Computed values

According to GGA-PBEsol, niobium replacing tantalum at the pure screw (1/2)⟨111⟩ dislocation in elemental tantalum [Im-3m, cubic] (slip vector 1/2⟨111⟩, line sense along ⟨111⟩, one defect per 8.5 Å of dislocation length) has a distance from Nb to its nearest atom (in the bulk) of 2.83 Å and a Löwdin charge of Nb (in the bulk) of 0.05 e.